{"compound": "rock-salt LaSb", "space_group": "Fm-3m", "system": "at 1 GPa", "method": "AM05", "Fermi velocity averaged over the Fermi surface [10⁵ m/s]": 5.109}
{"compound": "ordered NiSe0.5S0.5", "space_group": "P-6m2, no. 187", "method": "rSCAN", "Fermi velocity averaged over the Fermi surface [10⁵ m/s]": 3.696}
{"compound": "Cd2 Pt1 Zn1", "space_group": "P4/mmm, no. 123", "system": "under biaxial strain of -3.6% in the (001) plane", "method": "rev-vdW-DF2", "remark": "doubtful", "Fermi velocity averaged over the Fermi surface [10⁵ m/s]": 9.570}
{"compound": "Al1 As1 Bi1 P1", "space_group": "Pmm2, no. 25", "method": "PBEsol", "Fermi velocity averaged over the Fermi surface [10⁵ m/s]": 5.525}
{"compound": "Cu1 Ni1", "space_group": "P-6m2, no. 187", "method": "BLYP", "Fermi velocity averaged over the Fermi surface [10⁵ m/s]": 3.487}
{"compound": "Se", "space_group": "Pm-3m", "system": "+3.6% biaxial strain in the (001) plane, other dimensions held", "method": "LDA", "remark": "doubtful", "Fermi velocity averaged over the Fermi surface [10⁵ m/s]": 14.82}
{"compound": "metallic silver", "space_group": "Fm-3m, no. 225", "method": "PBEsol", "Fermi velocity averaged over the Fermi surface [10⁵ m/s]": 14.19, "G_VRH [GPa]": 34.86, "VRH Young's modulus [GPa]": 95.27, "second-order elastic constant C11 [GPa]": 143.7, "second-order elastic constant C12 [GPa]": 106.7, "second-order elastic constant C44 [GPa]": 53.24, "observed": "shear modulus = 30.3 GPa (fcc), Young's modulus = 78 GPa (approximate), C11 = 124 GPa (A1, single crystal, 298 K, adiabatic), C12 = 89.7 GPa (fcc, single crystal, 298 K), C44 = 46.1 GPa (single crystal)"}
{"compound": "MnCuTe2", "space_group": "P-3m1", "method": "PBE", "remark": "doubtful", "Fermi velocity averaged over the Fermi surface [10⁵ m/s]": 4.759, "spin polarization near the Fermi level [%]": 21.49}
{"compound": "ordered AlAs0.5Sb0.5", "space_group": "P4/mmm, no. 123", "system": "under 1 GPa", "method": "PBEsol", "remark": "doubtful", "Fermi velocity averaged over the Fermi surface [10⁵ m/s]": 6.334}
{"compound": "nickel monoselenide", "space_group": "P42/mmc, no. 131", "system": "-3% uniaxial deformation along [001]", "method": "r2SCAN+SOC", "Fermi velocity averaged over the Fermi surface [10⁵ m/s]": 3.032}
{"compound": "YIn3", "space_group": "Pm-3m", "system": "at 10 GPa", "method": "PBEsol", "remark": "doubtful", "Fermi velocity averaged over the Fermi surface [10⁵ m/s]": 6.604}
{"compound": "Ga1 In1 N1 Sb1", "space_group": "P3m1, no. 156", "system": "under biaxial strain of +1% in the (0001) plane", "method": "r²SCAN", "remark": "doubtful", "Fermi velocity averaged over the Fermi surface [10⁵ m/s]": 4.314}